tetragonal Ga$_{5}$CoLu (space group No. 123) (cell and coordinates from the r²SCAN meta-GGA) was studied in HSE06 + Boltzmann transport with a constant mean free path (remark: the same calculation in r2SCAN missed its lab check; the mean Hall coefficient's sign depends on the scattering that is assumed), where its 295 K ordinary Hall coeff. (low field, B along a, − for electrons, + for holes) equals 2.92 ×10⁻¹⁰ m³/C, its low-field ordinary Hall coeff. (295 K, B ∥ c, n-type negative) equals -2.26 ×10⁻¹⁰ m³/C and its low-field ordinary Hall constant at 295 K, averaged over field directions (positive if hole-like) equals 1.20 ×10⁻¹⁰ m³/C.

Within ωB97M-V//ωB97X-D3(BJ), the gas-phase dissociation SiF3(OtBu)⁻ (in loosely held pieces) → SiF3⁻ + OtBu (remark: not checked against measurements) is found to have a ΔE of dissociation at 0 K of 3.15 eV.

Within rev-vdW-DF2, *AlCl3F → *AlCl2F + *Cl on the Al/Ir-terminated IrAl(110) facet is found to have an Al–Cl distance in the transition state, breaking bond of 2.47 angstrom, a magnitude of the imaginary frequency at the transition state in the rigid-slab approximation of 53 cm-1, a net atomic Bader charges summed over the adsorbate in the transition state of -0.57 e and an E$_{ZPE}$(TS) − E$_{ZPE}$(IS) of -0.03 eV.

Tc in an interstitial position in diamond cubic Si (space group No. 227) (charge 0, spin 1/2, about D2d symmetry, nucleus: Si with 4 Si at 2.35 to 2.36 Å, 4.52 Å from the atom with the most spin, mean of 8 alike) was studied in hybrid DFT (HSE06) (remark: sensitive to the k-mesh), where its Voronoi spin population of the atom equals 0.007 electrons, its integrated s spin density inside the atomic PAW sphere equals 0.002 electrons and its local p-channel spin population (PAW-sphere projection) equals 0.002 electrons.

Within r2SCAN-D4//rev-vdW-DF2, solid Rh(C5Me5)(cod) (molecular crystal, space group P21/c, Z = 4 in the primitive cell, hypothetical structure based on the Co analogue) (remark: the same calculation in rev-vdW-DF2 missed its lab check on differences between like compounds) is found to have a static sublimation energy without vibrational contributions of 101.9 kJ mol⁻¹, a ΔH$_{subl}$ at T = 298 K of 96.9 kJ mol⁻¹ and a dispersion component (D4) of the static energy of sublimation of 71.5 kJ mol⁻¹.

Within r2SCAN+rVV10, an inhibitor layer of butylsilane (bound by SiH3(nBu) → SiC4H11* + ½ H2) on clean W(110) surface (cell footprint 1.48 nm²) (remark: this method missed its lab check on layers' densities and losses; a denser layer of further products may form) is found to have a saturated surface coverage, with filling stopped when sites run out or the energy gain per further molecule is more than 2.0 eV below that of the first of 4.7 molecules per nm².

Within DLPNO-CCSD(T)/CBS//B3LYP-D4 plus ωB97M-V/SMD solvation, the aqueous cleavage of the Si-O bond of Si(CH3)2F-OSiH3 (a cluster model of a low-k organosilicate) by F⁻ (3 further explicit waters, etchant at 1 mol/L, associative path) (remark: this method missed its lab check) is found to have a G$_{rel}$ of the reactant complex (RC) at 25 °C, with the infinitely separated reactants set to zero of 43.1 kJ mol⁻¹, a first transition-state free energy referenced to the reactants at infinite separation (silicon–fluorine bond formation, 25 °C) of 54.6 kJ mol⁻¹, a Gibbs free energy change for forming the intermediate adduct from the separated reactants at 25 °C of 41.0 kJ mol⁻¹, a Gibbs energy at 25 °C of the second transition state, where the silicon–oxygen bond breaks, referenced to infinitely separated reactants of 76.3 kJ mol⁻¹ and a Gibbs free energy of the product complex relative to the separated reactants at 25 °C of 52.6 kJ mol⁻¹.

Within CCSD(T)//PBE0-D3(BJ), the gas-phase reaction WCl4(NMe2)2 → WCl3(NMe2)2 + Cl is found to have a DH_298 (bond dissociation enthalpy) of 254.4 kJ mol⁻¹.

gaseous HfF(NMe2) (name: (dimethylamido)fluorohafnium) was studied in ωB97M-V//ωB97X-D3(BJ), where its energy change on structural relaxation of the cation after vertical ionization equals -0.23 eV and its energy of the optimised anion relative to the vertically formed anion equals -0.12 eV.

dissociative ionization of gas-phase WHF$_{3}$ by electron impact to give WHF$_{2}$⁺ + F + 2e⁻ was studied in PBE0-D3(BJ)//ωB97X-D3(BJ) (remark: not checked against measurements), where its thermochemical threshold E$_{th}$(0 K) equals 13.68 eV.

monolayer WS$_{2}$ with an adsorbed Ni_6 cluster (no chemical reaction with the support) was studied in rev-vdW-DF2 (remark: the same calculation in r2SCAN+rVV10 missed its lab check), where its energy of the heaped or upright form less the flat-lying form equals 0.48 eV.

Within HSE06 on r2SCAN geometries, a Zn atom (bonded to 4 O; 3.35 Å from the defect) at an O vacancy holding one H (charge +1; as H on metal; the missing O was bonded to 3 Ga; nearest metals Ga at 1.7 Å, Ga at 1.9 Å, Ga at 2.0 Å, Zn at 3.5 Å and Zn at 3.5 Å) in non-crystalline In–Ga–Zn oxide with [In]:[Ga]:[Zn] = 1:3:2 (remark: such values missed their lab check; a learned potential made the glass) is found to have a ⁶⁷Zn quadrupolar coupling constant C_Q of 18.7 MHz.

a 4-layer stack of GaS in AbbA BccB CaaC AbbA stacking (sites lettered from the bottom, anions in capitals) was studied in HSE06 on r2SCAN+rVV10 geometries (remark: not checked against measurements), where its CBM weight on layer 1 from the bottom equals 14 %, its CBM weight on layer 2 from the bottom equals 38 %, its CBM weight on layer 3 from the bottom equals 36 % and its CBM weight on layer 4 from the bottom equals 13 %.

Within r2SCAN+rVV10, a C atom (bonded to 3 H and C) of gaseous 1-ethylcyclopentadiene (EtCpH) (free molecule) is found to have a bond length d(C-H) of 1.09 angstrom and a r(C-C) of 1.52 angstrom.

Within HSE06-D3(BJ)//r2SCAN+rVV10, the reaction O-SiMe3* + SiH2(NEt2)2 → O-SiH2(NEt2)* + SiMe3(NEt2) (inhibitor's displacement; following O-H* + SiMe3(NMe2) → O-SiMe3* + HNMe2; the grafted Si is bonded to one O of the surface) on hydroxylated α-cristobalite SiO$_{2}$(101) with 4.9 single silanols per nm² (cell cross-section 1.63 nm² parallel to the surface) (remark: not checked against measurements) is found to have a precursor-state adsorption energy before reaction (negative = bound) of -1.07 eV, a reaction energy after desorption of the gaseous product, relative to the separated reactants of 0.01 eV, an E(adsorbed products) − E(separated reactants), before desorption of -0.63 eV and a desorption energy E$_{des}$ (gaseous product) of 0.64 eV.

Within HSE06-D3(BJ)//r2SCAN+rVV10, the reaction Zr(OCH3)* + 3 F* → Zr vacancy + ZrF3(OCH3)(g) at a top Zr atom (originally bonded to already come out onto the surface, 6.4 Å from its site, and has 6 F) on ZrO$_{2}$($\bar{1}$11) (monoclinic, fluorinated surface, 18.0 F/nm²) (with surface reconstruction, 1.33 nm² surface cell) (remark: not checked against measurements; includes a rearrangement of the surface; the surface has many rebuilt forms, and lower ones may exist; the surface is metastable, as it has a lower form) is found to have a ΔE$_{des}$ of the etch product of 2.49 eV.